DFT results

Q: What does r2SCAN+U give for Cu4O3 in No. 141?
A: The spin-spiral stabilization energy relative to the most stable collinear configuration is 0.0 meV per magnetic atom, the spin-spiral turn angle between the closest neighbors that turn, measured from collinear alignment is 0.00 deg and the magnitude of the spin-spiral wave vector q is 0 ° per nm.

Q: What does r2SCAN+U give for Fe3VO7 in No. 160?
A: The spin-spiral stabilization energy relative to the most stable collinear configuration is 0.0 meV per magnetic atom, the magnitude of the spin-spiral wave vector q is 0 ° per nm and the spin-spiral turn angle between the closest neighbors that turn, measured from collinear alignment is 0.00 deg.

Q: What does r2SCAN+U give for LiMg8Mn2ScV3O15 in No. 8?
A: The spin-spiral stabilization energy relative to the most stable collinear configuration is 3.9 meV per magnetic atom and the spin-spiral turn angle between the closest neighbors that turn, measured from collinear alignment is 39 deg.

Task: estimate the DFT-r2SCAN result for Co3Al2B2 in Cmmm.
Answer: spin-spiral stabilization energy relative to the most stable collinear configuration 0.0 meV per magnetic atom, spin-spiral turn angle between the closest neighbors that turn, measured from collinear alignment 0.00 deg and magnitude of the spin-spiral wave vector q 0 ° per nm

Q: What does DFT-r2SCAN give for FeInO3 in C2/m?
A: The spin-spiral stabilization energy relative to the most stable collinear configuration is 0.0 meV per magnetic atom, the spin-spiral turn angle between the closest neighbors that turn, measured from collinear alignment is 0.00 deg and the magnitude of the spin-spiral wave vector q is 0 ° per nm.

Task: estimate the DFT-r2SCAN result for Ba4TiIr2O12 in No. 166.
Answer: spin-spiral stabilization energy relative to the most stable collinear configuration 2.2 meV per magnetic atom and spin-spiral turn angle between the closest neighbors that turn, measured from collinear alignment 74 deg

Task: estimate the r2SCAN+U result for Sr(VO)2(PO4)2 in No. 43.
Answer: spin-spiral stabilization energy relative to the most stable collinear configuration 0.0 meV per magnetic atom, spin-spiral turn angle between the closest neighbors that turn, measured from collinear alignment 0.00 deg and magnitude of the spin-spiral wave vector q 0 ° per nm

Q: What does DFT-r2SCAN give for FeCoGe2 in No. 164?
A: The spin-spiral stabilization energy relative to the most stable collinear configuration is 0.0 meV per magnetic atom, the magnitude of the spin-spiral wave vector q is 0 ° per nm, the spin-spiral turn angle between the closest neighbors that turn, measured from collinear alignment is 0.00 deg and the fraction of the spin-twist energy cost canceled by competing exchange interactions is 40 %.

Task: estimate the r2SCAN+U result for Zn3CoO4 in No. 26.
Answer: spin-spiral stabilization energy relative to the most stable collinear configuration 0.0 meV per magnetic atom, fraction of the spin-twist energy cost canceled by competing exchange interactions 10 %, spin-spiral turn angle between the closest neighbors that turn, measured from collinear alignment 0.00 deg and magnitude of the spin-spiral wave vector q 0 ° per nm

Task: estimate the DFT-r2SCAN result for Mn2CoB in C2/m.
Answer: spin-spiral stabilization energy relative to the most stable collinear configuration 0.0 meV per magnetic atom, magnitude of the spin-spiral wave vector q 0 ° per nm and spin-spiral turn angle between the closest neighbors that turn, measured from collinear alignment 0.00 deg

Task: estimate the DFT-r2SCAN result for Ta2Fe3Co in No. 194.
Answer: spin-spiral stabilization energy relative to the most stable collinear configuration 0.0 meV per magnetic atom, magnitude of the spin-spiral wave vector q 0 ° per nm, spin-spiral turn angle between the closest neighbors that turn, measured from collinear alignment 0.00 deg and fraction of the spin-twist energy cost canceled by competing exchange interactions 60 %

Task: estimate the r2SCAN+U result for FeSc2AlO6 in No. 187.
Answer: spin-spiral stabilization energy relative to the most stable collinear configuration 16.4 meV per magnetic atom, magnitude of the spin-spiral wave vector q 734 ° per nm, real-space periodicity of the spiral magnetic order 5 angstrom and spin-spiral turn angle between the closest neighbors that turn, measured from collinear alignment 60 deg

Q: What does r2SCAN+rVV10 give for MnIn2Te3Se in Pmm2?
A: The spin-spiral stabilization energy relative to the most stable collinear configuration is 4.4 meV per magnetic atom, the magnitude of the spin-spiral wave vector q is 236 ° per nm and the real-space periodicity of the spiral magnetic order is 15 angstrom.

Q: What does r2SCAN+U give for MnZrO3 in P63cm?
A: The spin-spiral stabilization energy relative to the most stable collinear configuration is 0.0 meV per magnetic atom, the magnitude of the spin-spiral wave vector q is 0 ° per nm and the spin-spiral turn angle between the closest neighbors that turn, measured from collinear alignment is 0.00 deg.

Q: What does DFT-r2SCAN give for Mn3Co in No. 63?
A: The spin-spiral stabilization energy relative to the most stable collinear configuration is 0.0 meV per magnetic atom, the fraction of the spin-twist energy cost canceled by competing exchange interactions is 30 %, the spin-spiral turn angle between the closest neighbors that turn, measured from collinear alignment is 0.00 deg and the magnitude of the spin-spiral wave vector q is 0 ° per nm.

Task: estimate the r2SCAN+U result for ordered Na0.25Li0.75FeMoO5 in No. 8.
Answer: spin-spiral stabilization energy relative to the most stable collinear configuration 10.6 meV per magnetic atom, magnitude of the spin-spiral wave vector q 309 ° per nm, real-space periodicity of the spiral magnetic order 12 angstrom and spin-spiral turn angle between the closest neighbors that turn, measured from collinear alignment 83 deg

Q: What does DFT-r2SCAN give for MgRu2O6 in No. 136?
A: The spin-spiral stabilization energy relative to the most stable collinear configuration is 0.0 meV per magnetic atom, the fraction of the spin-twist energy cost canceled by competing exchange interactions is 40 %, the spin-spiral turn angle between the closest neighbors that turn, measured from collinear alignment is 0.00 deg and the magnitude of the spin-spiral wave vector q is 0 ° per nm.

Task: estimate the DFT-r2SCAN result for MnCo3Ni4Ge4 in No. 164.
Answer: spin-spiral stabilization energy relative to the most stable collinear configuration 0.0 meV per magnetic atom, magnitude of the spin-spiral wave vector q 0 ° per nm and spin-spiral turn angle between the closest neighbors that turn, measured from collinear alignment 0.00 deg

Task: estimate the r2SCAN+U result for BaFeSi4O10 in P4/ncc.
Answer: spin-spiral stabilization energy relative to the most stable collinear configuration 0.0 meV per magnetic atom, spin-spiral turn angle between the closest neighbors that turn, measured from collinear alignment 0.00 deg and magnitude of the spin-spiral wave vector q 0 ° per nm

Task: estimate the r2SCAN+U result for calcium chromite in No. 59.
Answer: spin-spiral stabilization energy relative to the most stable collinear configuration 0.0 meV per magnetic atom, magnitude of the spin-spiral wave vector q 0 ° per nm, spin-spiral turn angle between the closest neighbors that turn, measured from collinear alignment 0.00 deg and fraction of the spin-twist energy cost canceled by competing exchange interactions 20 %

Q: What does r2SCAN+U give for NaMnAlO3 in R3m?
A: The spin-spiral stabilization energy relative to the most stable collinear configuration is 28.5 meV per magnetic atom, the magnitude of the spin-spiral wave vector q is 406 ° per nm, the real-space periodicity of the spiral magnetic order is 9 angstrom and the spin-spiral turn angle between the closest neighbors that turn, measured from collinear alignment is 60 deg.

Task: estimate the DFT-r2SCAN result for KGd2Cl4 in No. 12.
Answer: spin-spiral stabilization energy relative to the most stable collinear configuration 0.0 meV per magnetic atom, magnitude of the spin-spiral wave vector q 0 ° per nm and spin-spiral turn angle between the closest neighbors that turn, measured from collinear alignment 0.00 deg

Task: estimate the DFT-r2SCAN result for MnCoB2 in Pmc21.
Answer: spin-spiral stabilization energy relative to the most stable collinear configuration 0.0 meV per magnetic atom, fraction of the spin-twist energy cost canceled by competing exchange interactions 10 %, spin-spiral turn angle between the closest neighbors that turn, measured from collinear alignment 0.00 deg and magnitude of the spin-spiral wave vector q 0 ° per nm

Task: estimate the DFT-r2SCAN result for CsLiFeCrV2O9 in No. 11.
Answer: spin-spiral stabilization energy relative to the most stable collinear configuration 0.0 meV per magnetic atom, spin-spiral turn angle between the closest neighbors that turn, measured from collinear alignment 0.00 deg and magnitude of the spin-spiral wave vector q 0 ° per nm

Q: What does r2SCAN+U give for HfWO4 in Pmc21?
A: The spin-spiral stabilization energy relative to the most stable collinear configuration is 0.0 meV per magnetic atom, the magnitude of the spin-spiral wave vector q is 0 ° per nm and the spin-spiral turn angle between the closest neighbors that turn, measured from collinear alignment is 0.00 deg.

Task: estimate the r2SCAN+U result for Cu3Co9O16 in No. 8.
Answer: spin-spiral stabilization energy relative to the most stable collinear configuration 1.2 meV per magnetic atom, magnitude of the spin-spiral wave vector q 269 ° per nm and real-space periodicity of the spiral magnetic order 13 angstrom

Task: estimate the DFT-r2SCAN result for NiTi2S4 in No. 12.
Answer: spin-spiral stabilization energy relative to the most stable collinear configuration 0.0 meV per magnetic atom, spin-spiral turn angle between the closest neighbors that turn, measured from collinear alignment 0.00 deg and magnitude of the spin-spiral wave vector q 0 ° per nm

Q: What does DFT-r2SCAN give for Ca2Mg4NiS7 in No. 166?
A: The spin-spiral stabilization energy relative to the most stable collinear configuration is 2.2 meV per magnetic atom, the magnitude of the spin-spiral wave vector q is 206 ° per nm, the real-space periodicity of the spiral magnetic order is 18 angstrom and the spin-spiral turn angle between the closest neighbors that turn, measured from collinear alignment is 67 deg.

Task: estimate the DFT-r2SCAN result for GdFe3B2 in P6/mmm.
Answer: spin-spiral stabilization energy relative to the most stable collinear configuration 0.0 meV per magnetic atom, magnitude of the spin-spiral wave vector q 0 ° per nm, spin-spiral turn angle between the closest neighbors that turn, measured from collinear alignment 0.00 deg and fraction of the spin-twist energy cost canceled by competing exchange interactions 85 %

Task: estimate the DFT-r2SCAN result for CuV3O8 in No. 2.
Answer: spin-spiral stabilization energy relative to the most stable collinear configuration 0.0 meV per magnetic atom, fraction of the spin-twist energy cost canceled by competing exchange interactions 15 %, spin-spiral turn angle between the closest neighbors that turn, measured from collinear alignment 0.00 deg and magnitude of the spin-spiral wave vector q 0 ° per nm

Q: What does r2SCAN+U give for Cu2Mg3MnV4O16 in No. 12?
A: The spin-spiral stabilization energy relative to the most stable collinear configuration is 0.4 meV per magnetic atom.

Q: What does r2SCAN+U give for RbTlFeCrVO5(PO4) in No. 12?
A: The spin-spiral stabilization energy relative to the most stable collinear configuration is 1.3 meV per magnetic atom, the magnitude of the spin-spiral wave vector q is 348 ° per nm, the real-space periodicity of the spiral magnetic order is 10 angstrom and the spin-spiral turn angle between the closest neighbors that turn, measured from collinear alignment is 80 deg.